Computed values

r2SCAN predicts that Ti3CrMo2N6 [P-6] has a net moment of 0.08 μB/atom.
HSE06@PBE gives the (010) surface of AgAlSeTe [Cc] (13.2 Å film) an electron affinity of 3.74 eV.